First-principles data

According to r2SCAN+rVV10, wurtzite GaN with 16.7% Y on the cation sublattice ((0001)-oriented film at +1% epitaxial strain, biaxial, one Ga$_{40}$Y$_8$N$_{48}$ special quasirandom structure, uniform switching through the hexagonal layered (h-BN-type) phase) (remark: this method missed its lab check; real films switch at far lower fields) has an intrinsic coercive field from the path's steepest slope (forward) of 34.0 MV/cm and an intrinsic coercive field from the path's steepest slope (backward) of 34.1 MV/cm.
According to dielectric-dependent range-separated hybrid r2SCAN, vanadium on W's site in free-standing monolayer WS2 (2H) under 4% biaxial tension has a highest stable charge of 0.00 e and a lowest stable charge of -1 e.
According to r2SCAN+rVV10, the reaction Si-O + H2O → Si-OH + H-O of one molecule with one Si-O bond in MgSiO$_3$ in non-crystalline form (at one 1.6 Å bond of the attacked SiO4 unit, selected for low transition-state energy, the leaving O bound to 1 Si and 3 Mg at 116°, 118° and 139° from the bond) (remark: barely checked against measurements; a learned potential made the glass; other bonds change too; probably about 0.2 eV too low, to judge by coupled cluster on molecules; the search is unsure in glasses with a metal; includes the molecule's move from another atom, where it may react more easily; the attacked bond doesn't fully break) has an activation barrier (from the molecule's lowest state beside the bond) of 1.23 eV.
According to r2SCAN ΔSCF, an O atom (neighbours Ga at 1.84 Å (which has 4 O), Zn at 2.03 Å (4 O), In at 2.22 Å (5 O), Zn at 2.25 Å (4 O); 3.79 Å from the defect) at an O vacancy holding one H (charge -1; as H on metal; the missing O was bonded to 2 In and 2 Zn; nearest metals Zn at 1.6 Å, In at 1.9 Å, Zn at 2.3 Å, In at 2.8 Å and Zn at 3.5 Å) in amorphous mixed oxide of indium, gallium and zinc in the atomic proportions 1:1:2 (remark: not checked against measurements; a learned potential made the glass; metals trap two of the electrons, and in HSE06 such forms are almost never as stable as charge +1; without the cell's charged background, about 0.2 eV higher per unit of positive charge) has a core-level O 1s binding-energy shift (relative to its element's mean in the defect-free film) of 0.36 eV.
According to binary-encounter-Bethe (BEB) theory on Hartree-Fock orbitals with an ωB97M-V threshold, gaseous GeH2FCl (name: chlorofluorogermane) (remark: not checked against measurements) has a total electron-impact ionization cross section at 12 eV of 0.0197 Å², a total electron-impact ionization cross section at 15 eV of 0.590 Å², a total electron-impact ionization cross section at 20 eV of 2.19 Å², a total electron-impact ionization cross section at 30 eV of 4.70 Å², a total electron-impact ionization cross section at 50 eV of 6.84 Å² and a total electron-impact ionization cross section at 70 eV of 7.36 Å².
At the PBEsol ΔSCF on r2SCAN+rVV10 geometries level, a Ga atom (in C2H5Ga; bonded to C, and to 2 Ni of the surface) of reacted GaEt3 (split into C2H5Ga (on Ni) and 2 × C2H5 (on Si)) on clean NiSi(010) (Pnma setting, b the shortest axis) (θ = 0.89 nm⁻²) (remark: not checked against measurements; the thin slab distorts; the surface is metastable, as it has a lower form; other products may be lower) shows a core-level Ga 2p3/2 binding-energy shift (relative to Ga bonded to 3 C in gaseous GaEt3, after adding the adsorbate-free surface's work function) of -1.32 eV.
At the GGA-PBEsol level, wurtzite Al$_{0.67}$Sc$_{0.33}$N with 16.7% Ga on the cation sublattice ((0001)-oriented film at -2% epitaxial strain, biaxial, one Al$_{24}$Sc$_{16}$Ga$_8$N$_{48}$ special quasirandom structure, uniform switching through the hexagonal layered (h-BN-type) phase) (remark: the same calculation in r2SCAN+rVV10 missed its lab check; real films switch at far lower fields) shows an intrinsic coercive field from the path's steepest slope (forward) of 29.2 MV/cm and an intrinsic coercive field from the path's steepest slope (backward) of 29.4 MV/cm.
According to rev-vdW-DF2, CHNH$_2$_ad → CHNH_ad + H_ad on TiSi$_2$(021) (C49 phase, Si termination, axes b > c > a) (remark: this method missed its lab check; the surface itself rearranges) has an activation barrier from the adsorbed reactant of 0.92 eV.
According to r2SCAN on r2SCAN+rVV10 geometries, an In atom (bonded to 3 C) of gaseous trimethylindium (InMe3) (isolated gas-phase molecule) has a Bader charge of In (ground state) of 1.19 e and a Bader charge of In (with the core hole, counting its charge) of 1.56 e.
At the PBE0-D3(BJ) level, the gas-phase reaction Ba(tfac)2 → Ba(tfac) + tfac (tfac: trifluoroacetylacetonato) shows a shortest Ba-O distance to the leaving ligand in the reactant of 2.535 Å, a longest Ba-O distance to the leaving ligand in the reactant of 2.554 Å, a total Wiberg-Mayer bond order to the leaving ligand of 0.24, a Bader charge on the leaving ligand in the reactant of -0.86 e and an electronic dissociation energy to unrelaxed fragments of 543 kJ/mol.
According to r2SCAN-D4//ωB97X-D3(BJ), the gas-phase ion-pair formation e⁻ + SbCl2Br → SbCl2⁺ + Br⁻ + e⁻ (remark: not checked against measurements) has a thermochemical threshold energy at 0 K of 7.86 eV.
According to r2SCAN+rVV10, the reaction Ti(NMe2)3* → Ti(NMe2)2* + NMe2* (further dissociation; following Ti(NMe2)4 → Ti(NMe2)3* + NMe2*; the grafted Ti is bonded to three Ir of the surface) on bare Ir(111) (1.02 nm² cell) has a zero-point correction to the activation barrier of -0.05 eV and a zero-point correction to the reaction energy of -0.05 eV.